Compound & System & Functional & Remark & Result \\
\hline
bare anatase TiO2(101) & N atom (bonded to 3 F, and to Ti of the surface) of intact adsorbed NF3, coverage 0.86 per nm² & r2SCAN+rVV10 & at best metastable, as a reacted form is lower & min. N-F bond distance 1.36 angstrom; N-F bond length (max) 1.37 angstrom; r(N_ads–Ti_surf) 2.52 angstrom; height h above the top non-H atom of the adsorbate-free slab 1.6 angstrom \\
hydroxylated m-ZrO$_{2}$($\bar{1}$11) at a bridging OH coverage of 4.5 nm⁻² & N atom (bonded to 3 F, and to Zr of the surface) of intact adsorbed NF3, adsorbate coverage of 0.75 per nm² & r2SCAN+rVV10 & at best metastable, as a reacted form is lower & min. N-F bond distance 1.37 angstrom; N-F bond length (max) 1.38 angstrom; r(N_ads–Zr_surf) 2.69 angstrom; height h above the top non-H atom of the adsorbate-free slab 1.1 angstrom \\